First-principles data

compound  space group  functional  result
Tl2CaThTe4  P2/m, no. 10  r²SCAN+rVV10  b-axis electron effective mass 0.43 mₑ; electron effective mass m_e* at 11° to [101] 2.9 mₑ; electron effective mass m_e* at 5° to [10−1] 9.4 mₑ
CrMnNi2  I-4m2, no. 119  DFT (r2SCAN)  ω_p 3.69 eV; Fermi velocity v_F (rms) 2.47 ×10⁵ m/s; electrical resistivity times electron MFP 12.0 ×10⁻¹⁶ Ω m²; ħω_p,min 3.34 eV; highest plasma frequency ω_p in any direction 4.31 eV; electrical resistivity times electron mean free path (ρ·λ) for transport along the best axis 10.6 ×10⁻¹⁶ Ω m²
GaV4Te8  F-43m  r²SCAN+rVV10  Ga–Te nearest-neighbor distance 2.62 angstrom; V–Te nearest-neighbor distance 2.67 angstrom
Am5V2O12  C2/m, no. 12  r²SCAN+U  V–O nearest-neighbor distance 1.88 angstrom; Am–O nearest-neighbor distance 2.29 angstrom